First-principles data

MgH4O2At2 (C2/m); DFT-HSE06; lattice parameter a: 8.870 Å; cell length b: 9.474 Å; c: 4.381 Å
3R-silver indium oxide, Zn substituting for In (Zn_In), substitution level 1/7; r2SCAN+D3(BJ)-ATM (remark: doubtful); total spin magnetic moment of the cell: 0.981 μ_B
Pt16BiSb (C2/m); PET-OMat-S (machine-learned potential); aggregate shear-wave velocity VS: 1.059 km s⁻¹; θD from elastic constants: 141.4 K
Nb4VSn2 (R-3m); PBEsol+DMFT; largest long-lived d-shell local moment in the paramagnetic state: 1.185 μ_B; max. instantaneous d moment: 2.230 μ_B; m*/m_band: 1.777